{"formula": "Fr2RbGdCl6", "sg": "Fm-3m, no. 225", "xc": "HSE06", "calculated E_gap [eV]": 6.17}
{"formula": "MgZn2O3", "sg": "Immm, no. 71", "xc": "r²SCAN", "hydrostatic pressure coefficient of the energy gap [meV/GPa]": 29.9, "calculated band gap volume deformation potential [eV]": -5.49, "calculated volume deformation potential of the minimum direct band gap [eV]": -6.39, "bulk modulus −V(∂P/∂V) [GPa]": 184}
{"formula": "hafnium oxysulfide", "sg": "P4/nmm, no. 129", "xc": "r²SCAN", "in-plane electron effective mass m*_ab [m₀]": 0.32, "effective electron mass in the c direction [m₀]": 0.73}
{"formula": "MgZr4In", "sg": "Cmmm", "xc": "r²SCAN", "nearest-neighbour Mg–In distance [Å]": 3.09, "nearest-neighbour Zr–Zr distance [Å]": 3.09}